Computed values

## Al2W2O7 (C2/m), on the lattice of Al2Hf2O7
AM05+U results
electronic density of states near the Fermi level (within about 0.4 eV): 0.543 states/eV per atom

## Hf2Te (C2/m), +1% (001) biaxial strain
r2SCAN+SOC results
electronic density of states near the Fermi level (within about 0.4 eV): 0.671 states/eV per atom

## Al2Co4OsCr (R-3m)
PBEsol+DMFT results
largest local d moment surviving at long times in the paramagnet: 2.785 μ_B
instantaneous d-shell moment (maximum over sites): 3.211 μ_B

## Al2Cu2PtRu (Fmm2)
TM results
electronic density of states near the Fermi level (within about 0.2 eV): 0.519 states/eV per atom

## WNbS4 (Cm)
r2SCAN+rVV10 results
electronic density of states near the Fermi level (within about 0.2 eV): 0.409 states/eV per atom

## CaIrGeSn (Cmc21), under 2 GPa
r²SCAN results
lattice parameter a: 4.207 angstrom
b-axis length: 10.69 angstrom
unit-cell parameter c: 7.152 angstrom
volumetric mass density: 8.746 g/cm3
⟨dNN⟩: 2.710 angstrom
mean distance between the germanium site and the 10 closest atoms: 2.940 angstrom

## LaZn3O4 (Pm-3n)
r²SCAN results
enthalpy of formation: -1.84 eV/atom

## Cd3STe2 (Imm2), -2% (001) biaxial strain
r2SCAN+rVV10 results
calculated bandgap energy: 0.92 eV

## Hf3Zr3N2 (R32), at 9 GPa
LAK results
electronic density of states near the Fermi level (within about 0.2 eV): 0.649 states/eV per atom

## Ni3InSnS2 (R-3m), -0.75% biaxial strain in the (0001) plane
r²SCAN results
electronic density of states near the Fermi level (within about 0.2 eV): 0.438 states/eV per atom
energy relative to the unstrained structure: 0.852 meV per atom
average in-plane stress (σxx + σyy)/2 (tensile > 0): -1.196 GPa

## AgHf (P4/nmm)
r²SCAN results
volume per atom: 19.2 Å3/atom

## TiWInC (P63mc)
HSE06 results
remark: without LO-TO splitting
ω_max(Γ): 697 cm-1